DFT results

Calculations on adsorbed H$_2$ on Rh(111) with preadsorbed O at 11.9 atoms/nm² (simulation cell of 1.01 nm² in the surface plane) with r2SCAN+rVV10//rev-vdW-DF2 (remark: the same calculation in rev-vdW-DF2 missed its lab check on clean surfaces; it may split as it lands; the slab's lower magnetic state isn't used) yield a change in adsorption energy relative to the clean surface (positive = weaker binding) of 0.35 eV.

With ωB97M-V//r2SCAN+rVV10, we obtain for the reaction [C4H9S]* + HfCp2Cl2 → Cl* + [C4H9S]Hf(C5H5)2Cl (HfCp2Cl2 = dichlorobis(cyclopentadienyl)hafnium) at a full inhibitor layer of butanethiol (bound by BuSH + OH* → C4H9S* + H2O; 3.3 per nm²), less one molecule per cell, on amorphous HfO2 with 6.7 OH per nm² (1.19 nm² cell) (remark: not checked against measurements; from a constrained structure, not a true saddle; one patch of a glass that a learned potential made; the constraint may raise the top; the products lie above the transition state) an apparent barrier (transition state vs. separated reactants) of -0.11 eV.

Calculations on the reaction of HF(aq) with the low-k SiOCH model cluster Si(CH$_3$)(OH)$_2$-OH that cleaves the Si–O bond (3 additional explicit water molecules, 1 M etchant, associative mechanism) with PBE0-D3(BJ)/SMD//B3LYP-D4 (remark: this method missed its lab check; the change with temperature is unreliable) yield a decadic logarithm of the Eyring–Polanyi rate per bond in s⁻¹ at 80 °C with etchant at 1 mol dm⁻³ of 0.3.

With r2SCAN meta-GGA, we obtain for P on O's site in ZrO2 in P42/nmc a distance between P and its nearest neighbor O in the +7 charge state of 1.67 Å, a displacement of P from the lattice site in charge state +7 of 1.64 Å, a distance between P and its nearest neighbor O in the +1 charge state of 1.73 Å and a displacement of P from the lattice site in charge state +1 of 0.33 Å.

Calculations on the reaction OH* + APTES → C9H22NO3Si* + H2O (APTES = (3-aminopropyl)triethoxysilane) on a-Al$_2$O$_3$ with an OH site density of 7.2 sites/nm² (in-plane cell area 1.11 nm², pressure of the gas 10 Pa) with transition-state theory on optB88-vdW//r2SCAN+rVV10 (remark: r2SCAN+rVV10 missed its lab check on sticking probabilities; a lower path may exist; crowded by its periodic images; one patch of a glass that a learned potential made; the slab has a lower form; with estimated vibrations) yield a base-10 logarithm of the unimolecular rate constant from the adsorbed state in s⁻¹ at 250 °C of -2.7.

Calculations on Si–O bond cleavage in Si(OH)F$_2$-OH by HF with H$_3$O⁺ in aqueous solution (explicit solvation by 3 extra waters, 1 molar etchant in preassociated form, associative channel) with LC-ωPBE-D3(BJ)/SMD//B3LYP-D4 (remark: this method missed its lab check) yield a Gibbs free energy of the reactant complex relative to the separated reactants at 25 °C of 31.2 kJ/mol, a Gibbs free energy of the first transition state (Si-F bond formation) relative to the separated reactants at 25 °C of 52.2 kJ/mol, a Gibbs free energy of the first intermediate (adduct) relative to the separated reactants at 25 °C of 21.4 kJ/mol, a ΔG‡(TS2, H transfer) measured from the separated reactants at 25 °C of 22.5 kJ/mol, a ΔG of the second intermediate vs. separated reactants (adduct, 25 °C) of 12.6 kJ/mol and a Gibbs energy ΔG of the Si–O bond-breaking transition state TS3 at 25 °C referenced to infinitely separated reactants of 35.0 kJ/mol.

With HSE06 hybrid DFT, we obtain for cobalt interstitial embedded in the layer of an unsupported 2H-WSe$_2$ monolayer (remark: the same atoms are lower as another defect; such values missed their lab check) a (+/0) charge transition level above the VBM of -0.13 eV, a (+/0) charge transition level below the CBM of 2.21 eV, a (+1/0) charge transition level relative to the vacuum level of -5.61 eV, a (0/-) charge transition level above the VBM of 1.60 eV, a (0/-) charge transition level below the CBM of 0.48 eV and a (0/-1) charge transition level relative to the vacuum level of -3.88 eV.

Calculations on the etch step (*O)SiF3 + COF2(g) → *OCOF + SiF4(g) (COF2 breaking the last Si-O back bond; once the site has reacted with 2 HF) on OH-terminated SiO$_2$(101) (α-cristobalite, single silanols, 4.9 OH nm⁻²) (periodic slab with a lateral area of 1.63 nm²) with HSE06-D3(BJ)//r2SCAN+rVV10 yield a lowest unoccupied orbital energy ε$_{LUMO}$ of the slab relative to E$_{vac}$ (post-step, any volatile product removed) of -1.40 eV.

Calculations on splitting of adsorbed cyclo[CH(SiCl)CHCHCHCH] into adsorbed Cp and adsorbed SiCl on the Si-terminated (111) facet of NiSi$_2$ with r2SCAN+rVV10//rev-vdW-DF2 (remark: not checked against measurements) yield a Δ$_r$E for separately adsorbed species of 0.46 eV.

With ωB97M-V/SMD//B3LYP-D4 with no outer waters, we obtain for [YF$_3$(OH)(H$_2$O)$_2$]− in water (distorted octahedral structure, 2S + 1 = 1) an orbital energy of the HOMO of -10.111 eV, an E$_{LUMO}$ (possibly a diffuse state) of 0.630 eV, a solvation energy ΔE$_{solv}$ in implicit solvent of -386.5 kJ/mol and a μ (center-of-mass origin) of 14.03 D.

Calculations on gaseous AlH2(OSiH3) (name: dihydrido(siloxo)aluminium) with ωB97M-V//ωB97X-D3(BJ) (remark: not checked against measurements) yield a vertical IP of 10.65 eV, an adiabatic IP of 10.32 eV, an EA_adiab of 0.23 eV and an anion vertical detachment energy of 1.10 eV.

With r2SCAN meta-GGA, we obtain for As substituting for Zr at the I2 intrinsic stacking fault on (0001) in zirconium in P6$_3$/mmc (remark: not checked against measurements) a ΔE$_{seg}$ (site adjacent to the fault plane, nearest position, negative = segregation favored) of -0.492 eV.

With HSE06 on r2SCAN geometries (VASP), we obtain for H interstitial at the (111) ISF in gallium monoarsenide in F-43m (charge state +1, relative to its most stable bulk site on the lower-energy side of the polar fault) (remark: not checked against measurements; uncertain by about 0.005 eV from the potential step across the fault) a site energy E$_{site}$ for a position adjacent to 1 As and offset 1.7 Å from the middle of the fault toward the cation-polar face of -0.053 eV.

With rev-vdW-DF2//r2SCAN+rVV10, we obtain for the reaction NH2* + Si(nBu)(OH)3 → C4H11O3Si* + NH3 (Si(nBu)(OH)3 = butyltrihydroxysilane) on amorphous Si$_3$N$_4$ with 4.3×10¹⁴ cm⁻² NH$_2$ and 4.3×10¹⁴ cm⁻² NH (lateral cell area: 1.16 nm²) (remark: not checked against measurements; its edge-sharing tetrahedra may be unusually reactive; one patch of a glass that a learned potential made; the slab has a lower form) an adsorbed-product state energy with respect to the isolated reactants of -1.58 eV, an overall energy change of reaction from isolated reactants to isolated products of -1.22 eV and a ΔE$_{des}$ (gaseous product) of 0.36 eV.

Calculations on Sc-doped rutile TiO$_2$ with 2 Sc replacing Ti and 1 O vacancy per 8 formula units (most stable of the arrangements considered, (001) epilayer, -2% equibiaxial strain, symmetry Imm2, ideal rutile lattice directions (a ≤ b), one domain at 0 K, strain held constant) with r2SCAN+rVV10 with PBEsol's Born charges and ε∞ (remark: this method missed its lab check; undoped rutile TiO2 comes out much too soft) yield a minimum eigenvalue of the total (electronic + ionic) dielectric tensor of 22.4, a middle eigenvalue of the static dielectric tensor of 41.9 and a maximum static dielectric eigenvalue ε$_{max}$ of 46.9.

With rev-vdW-DF2//r2SCAN+rVV10, we obtain for the etch step *ZnF2 + *O + HF(g) + H2O(g) → *ZnF2-F + *O-H + H2O(g) (HF splitting its H-F bond over ZnF2 and O, with H2O as the proton's relay) on fluorinated wurtzite ZnO(0001), with 5.6 bridging F per nm² (lateral cell area of 1.08 nm²) (remark: not checked against measurements; a higher saddle may lie on the way; the barrier may be largely the molecule's release from another site; the polar slab has an unscreened field) an activation energy from the adsorbed state of 1.25 eV and an energy of the transition state relative to the isolated reactants of -0.65 eV.